Simulation summary

orthorhombic antimony trifluoride (SbF3) [Ama2] by r²SCAN+rVV10 → formation energy -2.5 eV/atom [expt.: formation enthalpy -909 kJ/mol, or -2.36 eV/atom (298 K)]
Ca3SnO [P63/mmc] by r²SCAN → formation energy -1.8 eV/atom
Cd2AlSbO6 [P21/c] by r²SCAN → formation energy -1.9 eV/atom
trigonal Hg3ScHf5N5 [P3m1] by r²SCAN → formation energy -1.4 eV/atom
hexagonal In4B9N13 [P-6m2] by r²SCAN → formation energy -0.9 eV/atom
Na8Mg9Al6SiP16 [P1] by HSEsol → formation energy -0.7 eV/atom
SnMo6S8 Chevrel phase by r²SCAN → formation energy -0.8 eV/atom
orthorhombic Zr3SnO7 [Pmmn] by r²SCAN → formation energy -3.3 eV/atom
CoRuTe4 [P21/c] by r²SCAN → formation energy -0.2 eV/atom
Mg3Pt6HgGa2 [I4/mmm] by GGA-PBEsol → formation energy -0.7 eV/atom
monoclinic HfMo2O6 [P21/c] by r²SCAN → formation energy -2.6 eV/atom
monoclinic Y5Ir2O12 [C2/m] by r²SCAN → formation energy -2.9 eV/atom